Computed values

- W(OH) + OH⁺ product channel in the gas-phase dissociation of W(OH)₂⁺: ωB97M-V//ωB97X-D3(BJ) (remark: not checked against measurements; a ground state's spin is unsure) dissociation energy D_0 11.19 eV
- gas-phase dissociation MoCl4(PMe3)⁺ → MoCl3(PMe3) + Cl⁺: ωB97M-V//ωB97X-D3(BJ) (remark: not checked against measurements; a ground state's spin is unsure) dissociation energy D_0 8.11 eV
- gas-phase dissociation Si(OH)2(OMe)2⁺ → Si(OH)(OMe)2⁺ + OH: ωB97M-V//ωB97X-D3(BJ) (remark: not checked against measurements) dissociation energy D_0 2.29 eV
- gas-phase reaction RuH(CO)₃⁻ → Ru(CO)₃ + H⁻: ωB97M-V//ωB97X-D3(BJ) (remark: not checked against measurements; unsure, as CCSD(T) disagrees) dissociation energy D_0 3.96 eV
- gas-phase unimolecular decomposition of the Si₂H₃ cation to the SiH₂ cation and neutral SiH, parent molecule: disilenyl radical: ωB97M-V//ωB97X-D3(BJ) (remark: not checked against measurements) dissociation energy D_0 4.06 eV
- gas-phase dissociation AsH2(OtBu)⁺ → AsH(OtBu)⁺ + H: ωB97M-V//ωB97X-D3(BJ) (remark: not checked against measurements; the ion is at best metastable) dissociation energy D_0 1.67 eV
- the gas-phase dissociation SnEtCl2⁻ → SnEtCl + Cl⁻: ωB97M-V//ωB97X-D3(BJ) (remark: not checked against measurements) dissociation energy D_0 2.11 eV
- gas-phase dissociation nPrOH⁺ → CH2CH2OH + CH3⁺, parent molecule: 1-propanol: ωB97M-V//ωB97X-D3(BJ) (remark: not checked against measurements) dissociation energy D_0 3.80 eV
- GeF₃⁺ → GeF₂⁺ + F (gas phase): ωB97M-V//ωB97X-D3(BJ) (remark: not checked against measurements) dissociation energy D_0 4.19 eV
- gas-phase dissociation Al(vinyl)Cl⁺ → AlCl⁺ + C2H3: ωB97M-V//ωB97X-D3(BJ) (remark: not checked against measurements) dissociation energy D_0 4.08 eV
- gas-phase dissociation AlF3(SMe2)⁻ (in loosely held pieces) → AlF2(SMe2)⁻ (as loosely held pieces) + F: ωB97M-V//ωB97X-D3(BJ) (remark: not checked against measurements) dissociation energy D_0 6.37 eV
- SnF(NH₂)₂ + NH₂⁺ product channel in the gas-phase dissociation of SnF(NH₂)₃⁺: ωB97M-V//ωB97X-D3(BJ) (remark: not checked against measurements) dissociation energy D_0 5.24 eV
- gas-phase dissociation RuCp(CO)⁺ → RuCp⁺ + CO: ωB97M-V//ωB97X-D3(BJ) (remark: not checked against measurements) dissociation energy D_0 1.49 eV
- anion dissociation (WOF₄⁻ → WF₄⁻ + O, gas phase): ωB97M-V//ωB97X-D3(BJ) (remark: not checked against measurements) dissociation energy D_0 7.33 eV
- gas-phase dissociation SiCpF⁺ → SiCp + F⁺: ωB97M-V//ωB97X-D3(BJ) (remark: not checked against measurements) dissociation energy D_0 15.53 eV
- gas-phase dissociation MoCl2(OMe)⁻ → MoCl(OMe)⁻ + Cl: ωB97M-V//ωB97X-D3(BJ) (remark: not checked against measurements) dissociation energy D_0 4.54 eV
- SOBr₂⁺ → SOBr⁺ + Br (gas phase): ωB97M-V//ωB97X-D3(BJ) (remark: not checked against measurements) dissociation energy D_0 0.65 eV
- gas-phase dissociation Ge(OMe)⁻ → Ge + OCH3⁻: ωB97M-V//ωB97X-D3(BJ) (remark: not checked against measurements; an atom's spin-orbit lowering may be too small) dissociation energy D_0 2.77 eV
- anion dissociation (CoOI₂⁻ → CoI₂⁻ + O, gas phase): ωB97M-V//ωB97X-D3(BJ) (remark: not checked against measurements; unsure, as CCSD(T) disagrees) dissociation energy D_0 3.33 eV
- gas-phase dissociation AlEtCl⁻ → AlCl + C2H5⁻: ωB97M-V//ωB97X-D3(BJ) (remark: not checked against measurements) dissociation energy D_0 2.94 eV
- the gas-phase dissociation TeEt2⁻ (in loosely held pieces) → TeEt + C2H5⁻: ωB97M-V//ωB97X-D3(BJ) (remark: not checked against measurements; the ion is at best metastable) dissociation energy D_0 2.07 eV
- gas-phase unimolecular decomposition of the PdOBr cation to PdO + Br⁺: ωB97M-V//ωB97X-D3(BJ) (remark: not checked against measurements; a ground state's spin is unsure; spin-contaminated) dissociation energy D_0 4.10 eV
- gas-phase unimolecular decomposition of the PtOCl cation to PtO + Cl⁺: ωB97M-V//ωB97X-D3(BJ) (remark: not checked against measurements) dissociation energy D_0 5.79 eV
- elimination of neutral PH₃ from gaseous Ni(CO)₃(PH₃)⁻ (a loosely bound anionic complex) to form Ni(CO)₃⁻: ωB97M-V//ωB97X-D3(BJ) (remark: not checked against measurements; the double hybrid and the other functionals disagree) dissociation energy D_0 0.13 eV